DFT results

rSCAN predicts that Ti<sub>2</sub>NbMoSi<sub>4</sub> (Pmm2) has a D(E) averaged from about 0.2 eV below to about 0.2 eV above E<sub>F</sub> of 0.516 states/eV per atom.